{"formula": "In2LiS4", "sg": "Fd-3m", "xc": "r2SCAN+rVV10, from the Fermi surface", "⟨ħω_p⟩ [eV]": 1.60}
{"formula": "Cu6LuO22Ta7", "sg": "C2", "xc": "r2SCAN+U", "bulk modulus B [GPa]": 178}